Calculated properties

DFT-HSE06 run on baddeleyite-type HfO2, point defect Cd_Hf, net magnetization 0 μB (q = 0), 1 μB (q = -1) (remark: a lower electronic state was found; one charge is never the lowest (negative U); one vibration describes it poorly; the host also self-traps holes; from an extrapolated curve; such barriers missed their lab check, and real ones can be far lower) finished: Marcus activation energy for hole capture by the defect in charge state -1 = 0.24 eV
DD-r²SCAN run on diamond cubic Si [Fd-3m], Te on Si's site next to a vacancy of Si, net spin 1 μB at charge +1 and 2 μB at charge 0 (remark: the spin is unsure; the carrier changes its orbital on the way; such barriers missed their lab check, and real ones can be far lower) finished: Marcus barrier height for electron trapping at the defect with charge +1 = 0.34 eV, Marcus activation energy for hole capture by the defect in charge state 0 = 0.10 eV